Calculated properties

thermal ALD of IrSi on Si-terminated IrSi(011) (axes b < a < c) from Ir(Me-amd)(CO)2, then SiH4, then H2 (doses: 10 Pa for 2 s then 100 Pa for 10 s then 100 Pa for 10 s, with 5 s purges, Me-amd: N,N'-dimethylacetamidinate) was studied in a mean-field microkinetic model on optB88-vdW//rev-vdW-DF2 (worse than guessing on published processes) (remark: this model missed its lab check; growth from the precursor alone may be false; the precursor already loosens a ligand as it lands; the model has no sink for the precursor's carbon, so any that stays limits growth; unlimited, CVD-like growth from an endless supply of gas, off the film's composition, with solid C favoured; may be a numerical spike), where its net Ir growth per cycle (200 °C) equals 3.6 atoms/nm² and its net Si growth per cycle (200 °C) equals 6.0 atoms/nm².
Within PBEsol, the band of the antisymmetric Si-H stretch of SiH3 bonded to Si (one mode per cell) at the reacting site after the step Si2H6(g) → Si2H5* + H* (at two bonded surface atoms (bare Ge and bare Ge)) on Si(110) surface with all other sites capped by H (simulation cell of 1.3 nm²) (remark: the product may have lower forms) is found to have a mean length of the stretching bonds of 1.498 Å.
An O atom (bonded to C, and to Mo of the surface) of intact adsorbed benzaldehyde on bare Mo(110) (coverage 0.89 per nm²) was studied in r2SCAN on r2SCAN+rVV10 geometries, where its Bader charge of O (ground state) equals -1.12 e, its Bader charge of O (with the core hole, counting its charge) equals -0.72 e and its adsorbate's gain of Bader electrons with the core hole (which overstates the charge transfer) equals 0.71.
gaseous NF2Cl (name: chlorodifluoroamine) was studied in PBE0-D3(BJ)//ωB97X-D3(BJ), where its vertical ionization energy equals 11.94 eV.
An O atom (bonded to 2 In and 1 Zn at 1.85 to 2.16 Å) in amorphous indium gallium zinc oxide with an atomic ratio of In:Ga:Zn = 2:1:1 (sample 7, generated by quenching, no defect introduced) was studied in r²SCAN (remark: such values missed their lab check; a learned potential made the glass), where its quadrupole coupling C_Q of ¹⁷O equals 4.33 MHz and its field-gradient asymmetry η equals 0.62.
Within r2SCAN on HSE06 geometries, a vacancy of Ge next to a vacancy of Si in zinc-blende SiGe (space group F-43m) (an ordered alloy, charge -1, spin 1/2, about C1 symmetry, nucleus: Si with 3 Ge at 2.41 to 2.50 Å, 4.42 Å from the atom with the most spin) (remark: the ground state is unsure; sensitive to the k-mesh) is found to have a net spin on the atom (in its Voronoi cell) of 0.052 electrons.
Within r2SCAN + defect scattering theory, interstitial S in CuAl2 (space group I4/mcm) (remark: not checked against measurements) is found to have a residual resistivity in the dilute limit (averaged over directions) of 13.2 μΩ cm per at.%, a residual resistivity in the dilute limit (along a) of 13.6 μΩ cm per at.% and a residual resistivity in the dilute limit (along c) of 12.4 μΩ cm per at.%.
the gas-phase dissociative ionization e⁻ + BeMe → Be⁺ + CH3 + 2 e⁻ was studied in r2SCAN-D4//ωB97X-D3(BJ) (remark: not checked against measurements), where its thermochemical threshold energy at 0 K equals 11.17 eV.
Within r2SCAN-D4//ωB97X-D3(BJ), the gas-phase dissociative electron attachment e⁻ + InBr3(PMe3) → InBr2(PMe3) + Br⁻ (remark: not checked against measurements) is found to have a thermochemical threshold energy at 0 K of 0.14 eV.
Within rev-vdW-DF2, an ordered monolayer of the amine C8H19N (R-NH2 → RNH2*, R = octyl) on bare Cu(111) surface (grafting density 3.64 molecules/nm², 1 per simulation cell) is found to have a number of gauche bonds in the tails of 0 per cell, a mean number of bonds to the surface of 1 per molecule and a bond length from the molecule's N to the surface's Cu of 2.18 Å.
Within HSE06, the (Ge)(O)(Si)Si• center plus H near the interface between HfO2/SiO2 and Si0.5Ge0.5(001) epitaxially strained to Si (interface 1 (upper (001) face of Si0.5Ge0.5 under SiO2), 0.6 Å into Si0.5Ge0.5) (remark: one site in one model; shallow levels aren't counted; a lower structure may be missing) is found to have a stable charge across the gap of Si0.5Ge0.5 of 0.00 e.
Within B2GP-PLYP-D3(BJ)//ωB97X-D3(BJ), gaseous Zn(OSiH3) (name: (siloxo)zinc) (remark: not checked against measurements) is found to have a vertical ionization energy of 8.97 eV, a vertical electron affinity of 1.78 eV, an adiabatic electron affinity of 2.03 eV and an anion vertical detachment energy of 2.44 eV.